Y3Mg3IrCuAl (space group No. 174)
functional: r2SCAN
mean Bader charge (Y): 1.51 e
mean Bader charge (Mg): 1.31 e
mean Bader charge (Ir): -3.28 e
mean Bader charge (Cu): -2.90 e
mean Bader charge (Al): -2.31 e